DFT results

| Crystal | Symmetry | System | Functional | Remark | Result |
|---|---|---|---|---|---|
| first intermediate in the aqueous cleavage of the Si-N bond of SiF₃-N(CH₃)SiH₃ (a cluster model of SiCN) by water (helped by H₃PO₄) | - | 3 further explicit waters, etchant at 1 mol/L, associative path; at this point: adduct | ωB97M-V/SMD//B3LYP-D4 | - | Wiberg index of the scissile Si–N bond to the leaving group 0.79; intrinsic atomic orbital partial charge on the central silicon atom 1.95 e; partial charge on the leaving nitrogen from intrinsic atomic orbital analysis -1.02 e; Wiberg bond index of the newly formed Si–O bond 0.46 |
| amorphous InGaZnO_x (In/Ga/Zn molar ratio 2/3/1) | - | O atom (neighbours Ga at 1.86 Å (which has 4 O), Ga at 1.91 Å (4 O), In at 2.11 Å (5 O); 3.36 Å from the defect) at an O vacancy holding one H (charge +1; as H on metal; the missing O was bonded to 1 In and 2 Ga; nearest metals Ga at 1.8 Å, In at 1.9 Å, Ga at 2.8 Å, Ga at 3.3 Å and Ga at 3.4 Å) | LAK ΔSCF on r²SCAN geometries | not checked against measurements; a learned potential made the glass; without the cell's charged background, about 0.2 eV higher per unit of positive charge | ΔE_B(O 1s) with respect to the pristine-film O average 0.27 eV |
| C-type Y₂O₃ | - | Sb_Y defect, Y site in a shell of 6 O, mean radius 2.28 Å, charge states 0 and -1 with net moments of 0 μB and 1 μB respectively, the 0 state being metastable | r2SCAN | one charge is never the lowest (negative U); such energies were too low in their lab check | E_abs for electron photoemission to the conduction band from q = -1 (vertical) 2.64 eV |
| monoclinic HfO2 | P21/c | La on Hf's site next to interstitial Cu, net spin 1 μB at charge +1 and 0 μB at charge 0 | HISS | such values missed their lab check | reorganization energy in charge state +1, from the optimized geometry of charge state 0 1.95 eV; reorganization energy in charge state 0, from the optimized geometry of charge state +1 1.55 eV |
| the reaction COH* → CO* + H* on Si/Ti-terminated Ti5Si3(0001) | - | - | rev-vdW-DF2 | not checked against measurements; the program warned about an electronic state | reaction energy with each species adsorbed separately -2.07 eV |
| NbOI₂-type NbOCl₂ monolayer | - | -2% strain along the M–O chain axis only, halide-bridged axis clamped, geometry relaxed from a polar starting point | HSE06 on r²SCAN+rVV10 geometries | not checked against measurements; it has no polar well | valence band maximum relative to the vacuum above (at 0.58 of the way from X to S) -6.840 eV; vacuum-aligned CBM at Y (top-side vacuum reference) -5.039 eV |
| amorphous oxide of In and Ga in the atomic ratio 3:1 | - | O atom (bonded to 3 In and 1 Ga at 1.90 to 2.35 Å), pristine, quenched model 8 | HSE06 on r²SCAN geometries | such values missed their lab check; a learned potential made the glass | ¹⁷O quadrupole coupling C_Q (eQV_zz/h) 1.61 MHz |
| Ni-doped Σ13 (31-40)[0001] symmetric tilt grain boundary in hcp Ru | - | solute on the most highly compressed Ru site, 0.83 nm² of boundary per solute atom | r2SCAN | this method missed its lab check | solute segregation energy, referenced to a substitutional site in bulk Ru (negative values favour segregation) -0.32 eV |
| amorphous In-Zn oxide (In:Zn = 1:5) | - | O atom (neighbours Zn at 1.94 Å (which has 3 O), Zn at 1.98 Å (4 O), Zn at 2.05 Å (4 O), Zn at 2.25 Å (3 O); 2.91 Å from the defect) at an O vacancy (charge 0; the missing O was bonded to 1 In and 3 Zn; nearest metals Zn at 1.5 Å, Zn at 2.0 Å, Zn at 2.4 Å, In at 2.5 Å and Zn at 3.1 Å) | LAK on r²SCAN geometries | such values missed their lab check; a learned potential made the glass | ¹⁷O quadrupole coupling C_Q (eQV_zz/h) -2.55 MHz; asymmetry η_Q of the quadrupole coupling tensor 0.55 |
| NH₂/NH-terminated β-Si₃N₄(0001) (6.0 and 6.0 nm⁻², respectively) | - | reaction N-H* + N-Si(NH2)3* → (N)2Si(NH2)2* + NH3 (condensation; following N-H* + SiCl4 → N-SiCl3* + HCl and then N-SiCl3* + NH3 → N-SiCl2(NH2)* + HCl and then N-SiCl2(NH2)* + NH3 → N-SiCl(NH2)2* + HCl and then N-SiCl(NH2)2* + NH3 → N-Si(NH2)3* + HCl; the grafted Si is bonded to one NH of the surface), A_cell = 1.50 nm² | HSE06-D3(BJ)//r²SCAN+rVV10 | not checked against measurements; a higher saddle may lie on the way; the by-product is still bonded | E_a,rev (from adsorbed products) 0.41 eV |
| Ga-site vacancy close to the HfO₂/GaN(0001) interface | - | d = 4.2 Å from interface 2 into GaN, (000-1) N-face of GaN abutting HfO₂, NN: 4 N | HSE06 | one site in one model; the defect moves or rebonds away from this site; includes a wider rearrangement of the stack; this method missed its lab check | Fermi level position above the GaN VBM where the stable charge state changes between +3 and -1 1.36 eV; (+3/-1) charge transition level below the CBM of GaN 1.85 eV; defect level (+3/-1) above E_V of a-HfO₂ 2.01 eV; energy from the +3/-1 transition level up to the amorphous HfO₂ CBM 3.55 eV |
| pristine TiN(100) | - | surface N atom (bonded to 5 Ti, and to C of the adsorbate; 0.3 Å below the adsorbate-free surface's top heavy atom) beside reacted CF (split into C (on N and Ti) and F (on Ti)), adsorbate coverage of 0.86 per nm² | r²SCAN+rVV10 | other products may be lower | smallest bonded N–Ti distance 1.90 angstrom; distance from N to its farthest bonded Ti neighbor 2.17 angstrom; length of the N-C bond to the adsorbed species 1.32 angstrom |